Calculated properties

formula, symmetry, functional, result
Lu4AgCu3O12, Pm, "PET-MAD, quasi-harmonic to first order (on a structure that the potential relaxed and DFT didn't)", direction-averaged linear CTE at 300 K (MLIP) 8.7 ppm/K; average coefficient of linear thermal expansion between 300 and 1000 K from a machine-learned interatomic potential 10.0 ppm/K; average Grüneisen parameter at 300 K from a machine-learning potential 1.30
NaLi2YP2, P-3m1, "PET-OMAD, quasi-harmonic to first order (on a structure that the potential relaxed and DFT didn't)", "direction-averaged linear CTE at 300 K (MLIP) 27.9 ppm/K; average Grüneisen parameter at 300 K from a machine-learning potential 1.61; axial thermal expansivity along a at T = 300 K using a machine-learned force field 14.3 ppm/K; MLIP-predicted axial thermal expansion coefficient αb at 300 K 14.3 ppm/K; αc (300 K, MLIP) 55.0 ppm/K"
hexagonal Ta3Os9Si3B2, P-62m, "PET-OMAD, quasi-harmonic to first order (on a structure that the potential relaxed and DFT didn't)", "direction-averaged linear CTE at 300 K (MLIP) 5.8 ppm/K; average coefficient of linear thermal expansion between 300 and 1000 K from a machine-learned interatomic potential 6.3 ppm/K; average Grüneisen parameter at 300 K from a machine-learning potential 1.86; axial thermal expansivity along a at T = 300 K using a machine-learned force field 7.4 ppm/K; MLIP-predicted axial thermal expansion coefficient αb at 300 K 7.4 ppm/K; αc (300 K, MLIP) 2.4 ppm/K"
MgGe2F6, P21/c, "a learned potential, quasi-harmonic to first order, on a structure that the potential relaxed and DFT didn't", direction-averaged linear CTE at 300 K (MLIP) 28.4 ppm/K; average Grüneisen parameter at 300 K from a machine-learning potential 0.56; thermal pressure coefficient αK_T at 300 K (MLIP) 1.07 MPa/K
tetragonal iron protactinium oxide FePaO4, I4_1/amd, "PET-OMat, quasi-harmonic to first order (on a structure that the potential relaxed and DFT didn't)", "direction-averaged linear CTE at 300 K (MLIP) 3.7 ppm/K; average coefficient of linear thermal expansion between 300 and 1000 K from a machine-learned interatomic potential 4.8 ppm/K; average Grüneisen parameter at 300 K from a machine-learning potential 0.83; axial thermal expansivity along a at T = 300 K using a machine-learned force field 2.5 ppm/K; MLIP-predicted axial thermal expansion coefficient αb at 300 K 2.5 ppm/K; αc (300 K, MLIP) 6.3 ppm/K"
rhombohedral Mg-Pb-Bi compound Mg5PbBi2, R-3m, "PET-OMAD, quasi-harmonic to first order (on a structure that the potential relaxed and DFT didn't)", "direction-averaged linear CTE at 300 K (MLIP) 18.5 ppm/K; average Grüneisen parameter at 300 K from a machine-learning potential 1.41; axial thermal expansivity along a at T = 300 K using a machine-learned force field 29.6 ppm/K; MLIP-predicted axial thermal expansion coefficient αb at 300 K 29.6 ppm/K; αc (300 K, MLIP) -3.9 ppm/K"
monoclinic Cs-Ga-Bi compound Cs6GaBi3, P2_1/m, "PET-OMAD, quasi-harmonic to first order, on a structure that the potential relaxed and DFT didn't", direction-averaged linear CTE at 300 K (MLIP) 45.7 ppm/K; average Grüneisen parameter at 300 K from a machine-learning potential 1.51; thermal pressure coefficient αK_T at 300 K (MLIP) 1.37 MPa/K
tetragonal samarium niobium oxide SmNbO4, I4_1/amd, "a learned potential, quasi-harmonic to first order, on a structure that the potential relaxed and DFT didn't", direction-averaged linear CTE at 300 K (MLIP) 2.6 ppm/K; average coefficient of linear thermal expansion between 300 and 1000 K from a machine-learned interatomic potential 3.4 ppm/K; average Grüneisen parameter at 300 K from a machine-learning potential 0.47; thermal pressure coefficient αK_T at 300 K (MLIP) 0.99 MPa/K; axial thermal expansivity along a at T = 300 K using a machine-learned force field -1.3 ppm/K; MLIP-predicted axial thermal expansion coefficient αb at 300 K -1.3 ppm/K